La3Ir2O (No. 15) by DFT-r2SCAN → mean Bader charge (La) 1.54 e, mean Bader charge (Ir) -1.62 e, mean Bader charge (O) -1.39 e
HgSbI (No. 12) by r²SCAN+rVV10 → mean Bader charge (Hg) 0.15 e, mean Bader charge (Sb) 0.20 e, mean Bader charge (I) -0.35 e
BaPdSb (No. 187) by r²SCAN+rVV10 → mean Bader charge (Ba) 1.32 e, mean Bader charge (Pd) -0.74 e, mean Bader charge (Sb) -0.58 e
Na6TlSb4 (No. 15) by r²SCAN+rVV10 → mean Bader charge (Na) 0.80 e, mean Bader charge (Tl) -0.12 e, mean Bader charge (Sb) -1.18 e
Sc4IrCu3 (R-3m) by DFT-r2SCAN → mean Bader charge (Sc) 1.54 e, mean Bader charge (Ir) -2.38 e, mean Bader charge (Cu) -1.26 e
Ba2Zn4In3Al (No. 115) by DFT-r2SCAN → mean Bader charge (Ba) 1.22 e, mean Bader charge (Zn) -0.41 e, mean Bader charge (In) -0.34 e, mean Bader charge (Al) 0.21 e
La2Pt6GaB (No. 107) by DFT-r2SCAN → mean Bader charge (La) 1.74 e, mean Bader charge (Pt) -0.74 e, mean Bader charge (Ga) 0.63 e, mean Bader charge (B) 0.33 e
L11 CoPt by DFT-r2SCAN → mean Bader charge (Co) 0.44 e, mean Bader charge (Pt) -0.44 e
CaFeNiP2 (No. 119) by DFT-r2SCAN → mean Bader charge (Ca) 1.40 e, mean Bader charge (Fe) 0.40 e, mean Bader charge (Ni) -0.02 e, mean Bader charge (P) -0.89 e
Sr2TmReO6 (No. 225) by DFT-r2SCAN → mean Bader charge (Sr) 1.64 e, mean Bader charge (Tm) 2.14 e, mean Bader charge (Re) 2.59 e, mean Bader charge (O) -1.34 e
ScNi4Ag (No. 216) by DFT-r2SCAN → mean Bader charge (Sc) 1.62 e, mean Bader charge (Ni) -0.34 e, mean Bader charge (Ag) -0.28 e
Sr2La3Sn4 (No. 14) by DFT-r2SCAN → mean Bader charge (Sr) 1.36 e, mean Bader charge (La) 1.32 e, mean Bader charge (Sn) -1.67 e
Ti5Fe4Sb4 (No. 160) by DFT-r2SCAN → mean Bader charge (Ti) 1.17 e, mean Bader charge (Fe) -0.73 e, mean Bader charge (Sb) -0.73 e
Y2Ga4Al3 (Cmce) by DFT-r2SCAN → mean Bader charge (Y) 1.55 e, mean Bader charge (Ga) -1.42 e, mean Bader charge (Al) 0.85 e
PdPt2Cu2 (No. 65) by DFT-r2SCAN → mean Bader charge (Pd) -0.25 e, mean Bader charge (Pt) -0.20 e, mean Bader charge (Cu) 0.33 e
C5H7N3O3 (No. 14) by r²SCAN+rVV10 → mean Bader charge (C) 0.32 e, mean Bader charge (H) 0.29 e, mean Bader charge (O) -0.59 e, mean Bader charge (N) -0.61 e